{"formula": "Ge lattice diffusion in face-centred cubic Ir", "xc": "DFT-PBEsol", "remark": "the same calculation in r2SCAN missed its lab check", "Ge_Ir–V_Ir pair migration barrier [eV]": 2.32}